Compound, Symmetry, Functional, Result
InPd5P, "P4/mmm, tetragonal", r²SCAN, average Bader charge of Pd -0.17 e; average Bader charge of In 0.83 e; average Bader charge of P 0.04 e
NiPt, Pmmm, r²SCAN, average Bader charge of Ni 0.34 e; average Bader charge of Pt -0.34 e
SnAg2La3, "Cmmm, orthorhombic", r²SCAN, average Bader charge of La 1.27 e; average Bader charge of Ag -1.15 e; average Bader charge of Sn -1.52 e
Sn2In2O7, "Fd-3m, cubic", r²SCAN, average Bader charge of In 2.00 e; average Bader charge of Sn 2.57 e; average Bader charge of O -1.31 e
Sr5Ba2, "C2/m, monoclinic", r²SCAN, average Bader charge of Ba 0.38 e; average Bader charge of Sr -0.15 e
SnMn3Cl8, "R-3m, rhombohedral", r²SCAN+U+rVV10, average Bader charge of Mn 1.45 e; average Bader charge of Sn 1.33 e; average Bader charge of Cl -0.71 e
AgRhCa2, "Fm-3m, cubic", r²SCAN, average Bader charge of Ca 1.30 e; average Bader charge of Rh -1.64 e; average Bader charge of Ag -0.96 e
Ni9V2Si, "P4/mmm, tetragonal", r²SCAN, average Bader charge of V 1.15 e; average Bader charge of Ni -0.30 e; average Bader charge of Si 0.35 e
ZnCuPtPd, "F-43m, cubic", r²SCAN, average Bader charge of Pd -0.24 e; average Bader charge of Pt -0.68 e; average Bader charge of Cu 0.31 e; average Bader charge of Zn 0.61 e
In3KBr4, "P2/c, monoclinic", r²SCAN+rVV10, average Bader charge of K 0.83 e; average Bader charge of In 0.69 e; average Bader charge of Br -0.73 e
Ba4YZn5, P4/mmm, r²SCAN, average Bader charge of Ba 1.03 e; average Bader charge of Y 1.46 e; average Bader charge of Zn -1.11 e
CuHf5Sb3, "P6_3/mcm, hexagonal", r²SCAN, average Bader charge of Hf 1.18 e; average Bader charge of Cu -1.27 e; average Bader charge of Sb -1.55 e
IrRhFeMg, "F-43m, cubic", r²SCAN, average Bader charge of Mg 1.61 e; average Bader charge of Fe 0.72 e; average Bader charge of Rh -0.87 e; average Bader charge of Ir -1.46 e
Sc8CuIn3, P63mc, r²SCAN, average Bader charge of Sc 1.27 e; average Bader charge of Cu -2.76 e; average Bader charge of In -2.47 e
ZrMnSe4, "P2/m, monoclinic", r²SCAN+rVV10, average Bader charge of Mn 1.15 e; average Bader charge of Zr 2.02 e; average Bader charge of Se -0.79 e
Sr3VN3, Cmcm, r²SCAN, average Bader charge of Sr 1.41 e; average Bader charge of V 1.10 e; average Bader charge of N -1.78 e
Ir6Cr5V, "Immm, orthorhombic", r²SCAN, average Bader charge of V 1.31 e; average Bader charge of Cr 0.95 e; average Bader charge of Ir -1.01 e
La2MnScS6, P21/c, r²SCAN, average Bader charge of La 1.96 e; average Bader charge of Mn 1.36 e; average Bader charge of Sc 1.85 e; average Bader charge of S -1.19 e
SnPt3Y4, "Pmm2, orthorhombic", r²SCAN, average Bader charge of Y 1.71 e; average Bader charge of Pt -1.85 e; average Bader charge of Sn -1.31 e
C8H5BrO3, "P2_1/c, monoclinic", r²SCAN+rVV10, average Bader charge of C 0.32 e; average Bader charge of H 0.22 e; average Bader charge of O -1.19 e; average Bader charge of Br -0.03 e
La2BiInO7, Imma, r²SCAN, average Bader charge of La 2.18 e; average Bader charge of Bi 2.60 e; average Bader charge of In 1.97 e; average Bader charge of O -1.28 e
Ba2Cu2Cm2Ti2O11, "P4/mmm, tetragonal", r²SCAN+U, average Bader charge of Ba 1.58 e; average Bader charge of Cu 1.10 e; mean net atomic charge of curium from Bader analysis 2.14 e; average Bader charge of Ti 2.37 e; average Bader charge of O -1.31 e
Sc3CuGa2, P-3m1, r²SCAN, average Bader charge of Sc 1.44 e; average Bader charge of Cu -1.25 e; average Bader charge of Ga -1.54 e
Y2ScCuAl3Ge2, Amm2, r²SCAN, average Bader charge of Y 1.55 e; average Bader charge of Sc 1.50 e; average Bader charge of Cu -2.00 e; average Bader charge of Al 0.60 e; average Bader charge of Ge -2.20 e
Rh2PbNa2O6, "C2/m, monoclinic", r²SCAN, average Bader charge of Na 0.88 e; average Bader charge of Pb 1.90 e; average Bader charge of Rh 1.34 e; average Bader charge of O -1.06 e
Rh7HfAs2, "I4/mmm, tetragonal", r²SCAN, average Bader charge of Hf 1.83 e; average Bader charge of Rh -0.31 e; average Bader charge of As 0.17 e
Fe3Y2Ge5, "Ibam, orthorhombic", r²SCAN, average Bader charge of Y 1.67 e; average Bader charge of Fe -0.10 e; average Bader charge of Ge -0.61 e
Zn2ScCa, "P4/mmm, tetragonal", r²SCAN, average Bader charge of Ca 1.27 e; average Bader charge of Sc 1.42 e; average Bader charge of Zn -1.35 e
CsRbPb2Bi2, Imm2, r²SCAN+rVV10, average Bader charge of Cs 0.68 e; average Bader charge of Rb 0.74 e; average Bader charge of Pb -0.21 e; average Bader charge of Bi -0.51 e
C10H16Cl6, "C2/c, monoclinic", r²SCAN+rVV10, average Bader charge of C 0.08 e; average Bader charge of H 0.07 e; average Bader charge of Cl -0.31 e
BiAg2Sr2Sb, "P-6m2, hexagonal", r²SCAN+rVV10, average Bader charge of Sr 1.43 e; average Bader charge of Ag -0.39 e; average Bader charge of Bi -1.00 e; average Bader charge of Sb -1.08 e
monoclinic niobium(IV) telluride, -, r²SCAN+rVV10, average Bader charge of Nb 1.14 e; average Bader charge of Te -0.57 e